Calculated properties

splitting of CHCCHCHCHC* into co-products CCHCHCHC* and CH* on the (111) face of platinum | rev-vdW-DF2 (remark: this method missed its lab check) | Ea from the adsorbed reactant 1.11 eV